Calculations on tantalum-doped β-Ga2O3 (C2/m) at a doping level of 9.5×10²⁰ cm⁻³ (2.5% of the gallium sites) (periodic array of neutral dopants, site beside 6 O, at the undoped r2SCAN lattice, site symmetry m, no spin-orbit coupling) with TASK on r²SCAN geometries (remark: not checked against measurements) yield a Ta d-band center (minority spin, in the conduction band) relative to the valence band maximum of 6.08 eV, a minimum energy of the minority-spin Ta d band within the conduction band, measured from the valence-band edge of 5.69 eV, a minority-spin Ta d CB-resonance top, E − E_VBM of 6.41 eV, a filling of the minority-spin CB level with Ta d character of 0.0 % and a share on Ta of the minority-spin Ta d level in the conduction band of 64 %.
Calculations on α-phase Ga2O3 (space group R-3c) with 6.25% of the Ga atoms replaced by Ta (2.6×10²¹ cm⁻³) (periodic array of neutral dopants, at the undoped r2SCAN lattice, no spin-orbit coupling) with DFT (r2SCAN) (remark: not checked against measurements; dopant states pin the Fermi level, so the carrier count is an estimate) yield a Ta d-band center (minority spin, in the conduction band) relative to the valence band maximum of 6.34 eV, a minimum energy of the minority-spin Ta d band within the conduction band, measured from the valence-band edge of 5.92 eV, a minority-spin Ta d CB-resonance top, E − E_VBM of 6.79 eV, a filling of the minority-spin CB level with Ta d character of 0.0 % and a share on Ta of the minority-spin Ta d level in the conduction band of 63 %.